DFT-PBEsol gives Au8 Co1 Cu1 [Cmmm] (remark: not the ground state) a spin polarisation of the electronic states near the Fermi level of -62.48 %, a Hill-averaged shear modulus G_H of 32.55 GPa, a Hill-averaged Young's modulus of 91.93 GPa, a largest on-site spin moment of 1.569 μB, a ν_H of 0.412 and a longitudinal acoustic velocity (polycrystalline average) of 3.498 km s⁻¹. DFT-PBEsol predicts that CrCo3 [Pm-3m] (remark: doubtful) has a spin polarisation of the electronic states near the Fermi level of -29.68 %. DFT-HSE06 predicts that Ca1 Co2 O6 [P-31m] (remark: doubtful: the run may have ended in a false, metastable or unconverged electronic or spin state) has a spin polarisation of the electronic states near the Fermi level of -100 %. DFT-PBEsol predicts that Fe2 Ge1 Si1 Y1 [I4mm] (remark: doubtful) has a spin polarisation of the electronic states near the Fermi level of -5.51 % and a largest on-site spin moment of 0.079 μB. rVV10 gives Mo1 S3 Ta1 Te1 [P3m1] a spin polarisation of the electronic states near the Fermi level of -15.11 % and a largest on-site spin moment of 0.279 μB. DFT-HSE06 predicts that Au2 Cr1 O2 [P-3m1] has a spin polarisation of the electronic states near the Fermi level of 76.47 % and a largest on-site spin moment of 2.582 μB. DFT-r2SCAN predicts that Co1 Cu2 N1 Pd1 [P4/mmm] (-4.5% equibiaxial strain in (001), other strain components zero) has a spin polarisation of the electronic states near the Fermi level of -60.13 %, a largest on-site spin moment of 1.619 μB and a mean biaxial stress (tension positive) of -23.67 GPa. SOGGA gives Ag8 Co1 Cu1 [Cmmm] (with the lattice vectors of CoCuPt8) a spin polarisation of the electronic states near the Fermi level of -57.54 % and a largest on-site spin moment of 1.436 μB. DFT-r2SCAN predicts that Cr1 Fe2 Ir9 [P-3m1] has a spin polarisation of the electronic states near the Fermi level of 32.79 %, a highest phonon frequency at q = 0 for the cell used in the calculation of 231.9 cm⁻¹ and a largest on-site spin moment of 3.318 μB. optB88-vdW+U predicts that Ag1 As1 Eu4 [Cmmm] has a spin polarisation of the electronic states near the Fermi level of 28.80 % and a largest on-site spin moment of 6.823 μB. DFT-HSE06 gives Fe1 Pd1 Pt2 [P4/mmm] (uniaxial [110] strain of +1.5%) (remark: doubtful) a spin polarisation of the electronic states near the Fermi level of -36.77 %. DFT-HSE06 predicts that Ni5Ge [P2/m] has a spin polarisation of the electronic states near the Fermi level of -4.46 % and a largest on-site spin moment of 0.796 μB. DFT-PBEsol predicts that Ag4 Ce1 La1 Y6 [I4/mmm] has a spin polarisation of the electronic states near the Fermi level of 15.50 %, a largest on-site spin moment of 0.619 μB and a mixing energy relative to LaY3Ag2 and CeY3Ag2 in the P4/mmm structure of 7.779 meV atom⁻¹. DFT-HSE06 gives IrPtRu2Ni4Si4 [I4mm] a spin polarisation of the electronic states near the Fermi level of -44.23 % and a largest on-site spin moment of 1.105 μB. DFT-r2SCAN predicts that Cu1 Ni7 [Fm-3m] (with the lattice vectors of Pd7Cu) has a spin polarisation of the electronic states near the Fermi level of -75.96 % and a largest on-site spin moment of 0.899 μB. optB86b-vdW predicts that Co2 Si1 [Fm-3m] (remark: doubtful) has a spin polarisation of the electronic states near the Fermi level of -13.95 % and a largest on-site spin moment of 0.158 μB.